Simulation summary

Formula  Symmetry  Case  Theory  Remark  Result
MgTiCuZn  F-43m  at 10 GPa  r2SCAN  -  V/N 13.9 Å³ per atom
Ni2EuSi2  I4/mmm  -  r2SCAN  -  electronic density of states near the Fermi level (within about 0.4 eV) 1.421 states/eV per atom; maximum site-projected spin moment 6.705 Bohr magnetons
AlRh2Li  Fm-3m  -  LAK  -  E_form -0.71 eV per atom
Zr2TiS2Se4  C2/m  -  r²SCAN+D3(BJ)  -  lowest zone-center optical phonon frequency (negative if imaginary) 44.86 cm^-1
ScKTe2  R-3m  -  r²SCAN+D3(BJ)-ATM  without LO-TO splitting  ω_max(Γ) 243 cm^-1
In2SSe2  Cc  -  r2SCAN  -  static dielectric constant ε0 12.9
Cs2LiIrBr6  P-3m1  -  HSE06  doubtful  directional harmonic mean hole mass ⟨1/mh*⟩⁻¹ 2.190 mₑ
TaCaP2  R-3m  -  PET-OMAD-S (machine-learned potential)  -  Voigt–Reuss–Hill shear modulus 63.12 GPa; Hill Young's modulus EH 156.9 GPa; elastic stiffness coefficient c11 183.3 GPa; elastic stiffness coefficient c12 45.37 GPa; elastic stiffness coefficient c13 73.94 GPa; elastic stiffness coefficient c33 163.2 GPa
Ir2ZrAs2  I4/mmm  -  PBEsol  -  electronic density of states near the Fermi level (within about 0.2 eV) 0.456 states/eV per atom
SnZnCu2S3Se  P1  +2% uniaxial strain along [010], other dimensions held  PET-OMAD-S+D3(BJ) (machine-learned potential)  without LO-TO splitting  ω_max(Γ) 331 cm^-1
SnTlYI6  P312  -  HSE06  -  V/N 47.0 Å³ per atom
TeSe3O8  Pm  -  SCAN+rVV10  doubtful: the cell and its end members may not have kept one structure  ΔE_mix vs. Pmc21 SeO2 and Pmc21 TeO2 0.668 meV per atom
RhSrGe3  I4mm  at 2.5 GPa  r2SCAN  -  V/N 19.6 Å³ per atom
Cs2SeF2BrCl3  Fmm2  -  r2SCAN  -  orientationally averaged electronic relative permittivity εr,∞ 2.987; directionally averaged long-wavelength refractive index 1.728
full-Heusler Co2FeGe  -  +1.6% uniaxial strain along [111]  PBEsol  -  V/N 11.4 Å³ per atom
W2V2SSe7  P3m1  -  rVV10  -  electronic density of states near the Fermi level (within about 0.4 eV) 0.281 states/eV per atom; spin polarisation of the electronic states near the Fermi level -29.90 %; Voigt–Reuss–Hill shear modulus 28.13 GPa; Hill Young's modulus EH 70.65 GPa; elastic stiffness coefficient c11 157.5 GPa; elastic stiffness coefficient c12 40.88 GPa
TiMo6  R-3m  -  r2SCAN  -  intrinsic resistivity at 300 K 6.8 uOhm cm
Pd2Nb3  I4/mmm  +3% biaxial strain in the (001) plane  PET-OMat-S (machine-learned potential)  without LO-TO splitting  ω_max(Γ) 212 cm^-1
YRa2AsO6  Fm-3m  -  HSE06  doubtful: it includes the strain energy of another functional's geometry  E_form -2.61 eV per atom
PbSrS2  P4/mmm  -  PET-OMat-S (machine-learned potential)  without LO-TO splitting  ω_max(Γ) 197 cm^-1
Zr2TiCu  P4/mmm  -  LDA  -  Debye temperature ΘD from the average sound velocity 332.5 K
Au4K6BrCl  I4/mmm  -  r2SCAN  doubtful  orientationally averaged electronic relative permittivity εr,∞ 4.808; directionally averaged long-wavelength refractive index 2.193
B2AsSb  R3m  on the lattice of B2PSb  MACE-MPA-0 (machine-learned potential)  without LO-TO splitting  ω_max(Γ) 619 cm^-1
PdY  Cmcm  -1.2% uniaxial strain along [010]  TPSS  -  electronic density of states near the Fermi level (within about 0.2 eV) 0.673 states/eV per atom; Fermi-surface average of vF 4.750 10⁵ m/s